Calculated properties

Compound & Case & Method & Remark & Quadrupole coupling C_Q of ¹⁷O [MHz] \\
\hline
amorphous gallium-zinc oxide (5:1 Ga:Zn) & O atom (bonded to 1 Ga and 2 Zn; 2.28 Å from the defect) at interstitial H (charge -1; as a hydroxyl; nearest metals Ga at 2.4 Å, Ga at 2.5 Å, Ga at 2.5 Å, Ga at 2.7 Å and Ga at 2.9 Å) & LAK on r2SCAN geometries & such values missed their lab check; a learned potential made the glass; metals trap two of the electrons; includes a lasting rearrangement of the glass & 3.81 \\